First-principles data

formula & space group & functional & energy measured from that of the Amm2 ordering with an unlike-pair fraction of 33% [meV atom⁻¹] \\
\hline
GaAl$_2$Pd$_3$Zr$_3$ & Ama2, #40 & PBEsol & 2.186 \\